Computed values

Crystal	Symmetry	Method	Result	observed
SeCl2	C2	r2SCAN+rVV10	net magnetization 0.00 μB per atom	-
potassium tantalum tungsten oxide K2Ta2WO9	P3m1	an optimally tuned hybrid (PBE-based)	tuned amount of Fock exchange in the short range 22.9 %; WF spread Ω for the orbital used to tune the hybrid 1.18 Å²	-
BiCd4O(BO3)3	Cm	r2SCAN with spin-orbit coupling	valley splitting at the valence band maximum (r2SCAN) 6 meV	-
Sc2IrAu	Fm-3m	isotropic Eliashberg theory in PBEsol	superconducting Tc within the isotropic approximation to Eliashberg theory 0.2 K	-
RbBaOF	P4/mmm	r2SCAN+rVV10	net magnetization 0.00 μB per atom	-
iron scandium gallium oxide FeScGa2O6	R3	r2SCAN+U	ρ_calc 5.43 g cm⁻³; E_compound − E_competing phases 56 meV per atom	-
calcium zinc titanium oxide CaZnTi2O6	P4_2/nmc	an independent-particle absorption spectrum (r2SCAN, shifted to HSE06's gap)	refractive-index anisotropy at 589 nm 0.019; refractive index at 589 nm 2.39; theoretical optical absorption edge minus bandgap 0.31 eV	-
Na2PdCl4 (disodium tetrachloropalladate)	C2/m	r2SCAN+rVV10	enthalpy of formation -1.51 eV atom⁻¹	-
AgAsS2	Cc	HSE06 hybrid DFT	theoretical minimum direct band gap 1.40 eV	AgAsS2 (phase not stated): smallest direct gap 2.14 eV (293 K, photoconductivity spectral maximum)
Li2In3 intermetallic	I4/mmm	r2SCAN meta-GGA	enthalpy of formation -0.27 eV atom⁻¹	-
TiB2	R-3m	r2SCAN meta-GGA	net magnetization 0.00 μB per atom	-
sodium lithium oxide NaLiO	P6_3/mmc	r2SCAN meta-GGA	high-frequency dielectric constant 2.77; minimum optical phonon frequency at q = 0 167 cm⁻¹; maximum phonon frequency ω_max at Γ (with NAC) 706 cm⁻¹; lowest polar phonon frequency 186 cm⁻¹; birefringence in the static limit 1.51	-
thallium indium oxide TlInO2	R-3m	DD-r2SCANH with spin-orbit coupling	theoretical E_gap 1.51 eV	-
DyScOS2	P4/nmm	Slack's formula on r2SCAN's elastic constants	Slack-model lattice thermal conductivity κL at room temperature 4.7 W/mK	-
Sr6Si2NH	R-3	r2SCAN meta-GGA	theoretical E_gap 0.81 eV	-
CaMg4Sb2Te2	R-3m	rev-vdW-DF2	enthalpy of formation -0.77 eV atom⁻¹	-